Calculated properties

* gaseous Mo(C2H4)(CO)5: PBE0-D3(BJ) shortest Mo-C distance (centre to ligand) 1.994 Å, longest Mo-C distance (centre to ligand) 2.424 Å, intrinsic atomic orbital charge on the central Mo 0.28 e, Bader charge on the central Mo 1.30 e
* rock-salt MgO, (001) film at +2% biaxial strain, space group I4/mmm, pseudocubic axes a ≤ b: r²SCAN+rVV10 (remark: not checked against measurements) lattice constant a 4.271 Å, lattice constant b 4.271 Å, lattice constant c 4.141 Å, volume per formula unit 18.88 Å³
* amorphous In-Ga-Zn-O (In:Ga:Zn = 2:2:1), In atom (bonded to 6 O at 2.12 to 2.35 Å), defect-free, melt-quenched sample 3: r2SCAN (remark: such values missed their lab check, which had only other elements; a learned potential made the glass) quadrupole coupling C_Q of ¹¹⁵In -166 MHz, field-gradient asymmetry η 0.58
* CH2CC adsorbed on Al-terminated Al3Ta(110): rev-vdW-DF2 net Bader charge on the adsorbate -2.28 e, work function change on adsorption (one adsorbate per 1.4 nm²) -0.04 eV, highest harmonic wavenumber of the adsorbate 3017 cm-1
* SiIN(CH3)2* dissociation to SiN(CH3)2* + I* over Si-terminated TiSi(210) (lattice constants b < c < a): harmonic transition-state theory on rev-vdW-DF2 (remark: this method missed its lab check on barriers) log10 of the forward rate constant in s⁻¹ (200 °C) 12.3, log10 of the forward rate constant in s⁻¹ (300 °C) 12.3, log10 of the forward rate constant in s⁻¹ (400 °C) 12.3, log10 of the backward rate constant in s⁻¹ (300 °C, per site at unit coverages) 12.4
* gas-phase dissociation ScMe2 → ScMe + CH3: CCSD(T)//ωB97X-D3(BJ) (remark: not checked against measurements) bond dissociation energy at 0 K 2.50 eV
* 4H-SiC (P63mc) with Bi on 2.78% of the C sites (1.3×10²¹ cm⁻³), periodic array of neutral dopants, site beside 4 Si (hexagonal), at the undoped r2SCAN lattice, site symmetry 3m, no spin-orbit coupling: r2SCAN (remark: not checked against measurements; another form is close in energy, and other methods may prefer it; the valence band edge is ill-defined) shift on doping of the lowest level into which the valence band edge splits (majority spin) -0.248 eV, spectral weight of the lowest level into which the valence band edge splits (majority spin) 68 %, shift on doping of the second-lowest level into which the valence band edge splits (majority spin) 0.921 eV, spectral weight of the second-lowest level into which the valence band edge splits (majority spin) 25 %
* dissociation of adsorbed SiH2 into adsorbed SiH and H on Ir(211): non-spin-polarized r²SCAN+rVV10//rev-vdW-DF2 (remark: the same calculation in rev-vdW-DF2 missed its lab check; these minima needn't be the lowest) forward barrier from the local minimum just before the transition state 0.046 eV, reverse barrier from the local minimum just after the transition state 1.528 eV
* the gas-phase dissociation SnFI2⁺ → SnFI⁺ + I: ωB97M-V//ωB97X-D3(BJ) (remark: not checked against measurements) dissociation energy at 0 K 1.64 eV
* bare Cu(111), C atom (bonded to 2 N, and to Cu of the surface) of intact adsorbed 1,3-dimethylimidazol-2-ylidene, coverage 1.14 per nm²: RPBE ΔSCF on r²SCAN+rVV10 geometries (remark: not checked against measurements) core-level C 1s binding-energy shift (relative to C bonded to 2 N in gaseous IMe, after adding the adsorbate-free surface's work function) 0.32 eV
* N_O defect in a-In-Zn-O (In/Zn = 1/2), at an O site originally bonded to Zn at 1.93 Å, Zn at 2.07 Å, Zn at 2.07 Å, Zn at 2.15 Å, Zn at 2.16 Å: HSE06 (relaxed in HSE06) (remark: a learned potential made the glass; not checked against measurements, and a related check on crystals missed; one site in one model) reaction energy of filling the O vacancy (negative if favourable) (from ½N2, charge 0 when empty and -1 when filled, Fermi level at the conduction band minimum) 0.31 eV, reaction energy of filling the O vacancy (negative if favourable) (from ½N2, charge +2 when empty and -1 when filled, Fermi level at the conduction band minimum) 1.69 eV
* silicon-I, niobium in an interstitial position, charge +1, spin 1, about C3v symmetry, nucleus: Si with 4 Si at 2.35 to 2.36 Å, 5.95 Å from the atom with the most spin, mean of 6 alike: HSE06 (remark: sensitive to the k-mesh) net spin on the atom (in its Voronoi cell) 0.007 electrons, net s spin on the atom (in its PAW sphere) 0.001 electrons, net p spin on the atom (in its PAW sphere) 0.003 electrons
* SiH3(NH2)⁺ → H⁺ + SiH2(NH2) in the gas phase: ωB97M-V//ωB97X-D3(BJ) (remark: not checked against measurements) dissociation energy at 0 K 7.84 eV
* Cu2O(100) with 5.6 bridging OH per nm² (a model of copper's native oxide), reaction Hf(NMe2)4 → Hf(NMe2)3* + NMe2* (Hf(NMe2)4 = tetrakis(dimethylamido)hafnium) at a full inhibitor layer of ethanol (bound by EtOH + OH* → C2H5O* + H2O; 5.6 per nm²), less one molecule per cell,, 1.43 nm² cell: r²SCAN+rVV10 (remark: not checked against measurements; other bonds change too) reaction energy (from the separated reactants to the adsorbed products) 0.40 eV
* H interstitial in amorphous In-Ga-O (In:Ga = 1:5), site-averaged, E_F at the CBM, relative to ½H2: r2SCAN (remark: a learned potential made the glass; not checked against measurements; some of its traps are shallow in r2SCAN, and may ionise in a larger cell) formation energy (charge -1) 0.74 eV
* gaseous MoOClI⁻, anion of: chloroiodooxomolybdenum: ωB97M-V//ωB97X-D3(BJ) ground-state spin multiplicity 2
* carbon (Fd-3m), calcium on a lattice site, optimal growth conditions for doping, Ca at -0.85 eV and C at 0.12 eV on a chemical-potential scale where the pure elements are 0: r²SCAN with HSE06 band edges (remark: not converged with the cell's size; not checked against measurements) formation energy with Fermi level at valence band top (charge +1) 15.39 eV, formation energy with Fermi level at valence band top (charge 0) 17.10 eV, formation energy with Fermi level at valence band top (charge -1) 19.62 eV, formation energy with Fermi level at valence band top (charge -2) 23.58 eV, formation energy with Fermi level in mid gap 16.97 eV
* gas-phase dissociative electron attachment e⁻ + CuCl(py) → Cu(py) + Cl⁻, py: pyridine: r²SCAN-D4//ωB97X-D3(BJ) (remark: not checked against measurements) thermochemical threshold energy at 0 K 1.52 eV
* SnOF + F⁺ + 2e⁻ channel in the electron ionization of gas-phase SnOF2: ωB97M-V//ωB97X-D3(BJ) (remark: not checked against measurements) thermochemical threshold energy at 0 K 21.01 eV
* amorphous indium zinc oxide with an atomic In:Zn ratio of 1:3, O atom (bonded to 1 In and 3 Zn; to 1 In and 4 Zn without the defect; 2.60 Å from the defect) at interstitial H (charge -1; as H on metal; nearest metals Zn at 1.6 Å, Zn at 1.7 Å, Zn at 2.6 Å, Zn at 2.6 Å and Zn at 2.8 Å): r2SCAN (remark: not checked against measurements; a learned potential made the glass; usually not the lowest form at this charge; includes a lasting rearrangement of the glass; without the cell's charged background, about 0.2 eV higher per unit of positive charge; with the core hole its sign may differ) initial-state O 1s binding-energy shift (relative to its element's mean in the defect-free film) -0.44 eV, initial-state O 1s binding-energy shift (relative to the same atom without the defect) 0.04 eV
* B-tantala (C2/c), ruthenium in an interstitial position: r²SCAN with HSE06 band edges (remark: a lower state may be missing; a further charge may be stable; the carriers may be the host's own; a charge may not be stable) highest stable charge 6 e
* gaseous ZrBr(NMe2)3: PBE0-D3(BJ) Zr-Br distance (centre to ligand) 2.574 Å, Zr-N distance (centre to ligand) 2.019 Å, intrinsic atomic orbital charge on the central Zr 1.29 e, Bader charge on the central Zr 2.33 e
* gas-phase ion-pair formation e⁻ + Fe(allyl)2 → Fe(allyl)⁺ + allyl⁻ + e⁻: ωB97M-V//ωB97X-D3(BJ) (remark: not checked against measurements; a ground state's spin is unsure; spin-contaminated) thermochemical threshold energy at 0 K 9.13 eV
* the reaction MoCl4(g) + 3/2 Si2H6(g) → MoSi2(s) + SiCl4(g) + 9/2 H2(g): optB88-vdW//rev-vdW-DF2 (remark: this method missed its lab check, putting depositions too far uphill) electronic reaction energy -4.03 eV, reaction free energy with each gas at 1 bar (200 °C) -5.25 eV, reaction free energy with each gas at 1 bar (300 °C) -5.48 eV, reaction free energy with each gas at 1 bar (400 °C) -5.70 eV
* the gas-phase abstraction WF5 + H → WF4 + HF: PBE0-D3(BJ)//ωB97X-D3(BJ) (remark: the same calculation in ωB97M-V missed its lab check on transition metals' reaction enthalpies; strong spin-orbit coupling is left out) reaction enthalpy at 298 K -92.4 kJ/mol
* bare Mo(110) versus amorphous SiO2 with 4.1 Si-CH3 per nm², initial uptake of MoOCl4 with no inhibitor, 10 Pa precursor partial pressure: transition-state theory on r²SCAN+rVV10 (no better than guessing on published processes) (remark: this method missed its lab check on sticking probabilities; first steps on ideal surfaces, not a film's selectivity; one patch of a glass that a learned potential made; the limits are for a further step that takes 1 s or no time; the slab may have a lower form; this approach missed its lab check on selectivity; uptake on Mo(110) may be too high) lower limit of log10 of the uptake rate on Mo(110) over that on methylated SiO2 (250 °C) 12.3, lower limit of log10 of the uptake rate on Mo(110) over that on methylated SiO2 (400 °C) 10.4, lower limit of log10 of the uptake rate on Mo(110) over that on methylated SiO2 (550 °C) 9.2, upper limit of log10 of the uptake rate on Mo(110) over that on methylated SiO2 (250 °C) 18.3, upper limit of log10 of the uptake rate on Mo(110) over that on methylated SiO2 (400 °C) 15.1, upper limit of log10 of the uptake rate on Mo(110) over that on methylated SiO2 (550 °C) 14.2
* gas-phase ion-pair formation e⁻ + Mo(O)EtCl → Mo(O)Et⁺ (rearranged) + Cl⁻ + e⁻: ωB97M-V//ωB97X-D3(BJ) (remark: not checked against measurements; a ground state's spin is unsure) thermochemical threshold energy at 0 K 8.14 eV
* Ru(0001), with a quarter layer of O in hcp hollows (2×2), F atom (bonded to 3 Ru of the surface) of reacted CF (split into CO (with O from the slab, on Ru) and F (on Ru)), coverage 0.99 per nm²: RPBE ΔSCF on r²SCAN+rVV10 geometries (remark: its lab check passed, but had no case like this; other products may be lower) core-level F 1s binding energy (from the Fermi level, calibrated to one measured line) 683.08 eV
* Hf0.5Zr0.5O2/SiO2 (IL)/Si(001), Hf atom (bonded to 6 O at 1.95 to 2.48 Å; 0.8 Å into the amorphous SiO2 from the SiO2/Hf0.5Zr0.5O2 interface nearest the channel's lower face) in a stack: HSE06 (remark: one small model of the interface) intrinsic-atomic-orbital (IAO) charge of Hf (ground state) 1.65 e
* the reactant complex of the gas-phase abstraction WCl5 + CH3 → WCl4 + CH3Cl, triplet: ωB97M-V//ωB97X-D3(BJ) (remark: not checked against measurements; strong spin-orbit coupling is left out) enthalpy at 298 K relative to the separated reactants -19.6 kJ/mol
* aqueous [Al(SO4)(H2O)5]⁺ ion, octahedral, singlet, ligand bound by 1 sulfuryl O; ligand, in any protonation state: sulfate: ωB97M-V/SMD//B3LYP-D4 with no outer waters intrinsic atomic orbital charge on Al 1.52 e, intrinsic atomic orbital charge on the SO4 ligand -1.48 e, mean intrinsic atomic orbital charge per water ligand 0.19 e, intrinsic atomic orbital charge on the most positive H 0.459 e
* amorphous HfO2 with 6.7 OH per nm², reaction C3H9Si* + H2O → C3H10OSi + H* at a full inhibitor layer of hexamethyldisilazane (bound by SiMe3(NHSiMe3) + H* → SiC3H9* + SiC3H11N; 2.5 per nm²), 1.19 nm² cell, gas at 10 Pa: transition-state theory on r²SCAN+rVV10 (remark: this method missed its lab check on layers' densities and losses; one patch of a glass that a learned potential made; with estimated vibrations) log10 of the prefactor of the reaction from the adsorbed state in s⁻¹ (250 °C) 12.4, log10 of the rate constant of the reaction from the adsorbed state in s⁻¹ (250 °C) -7.5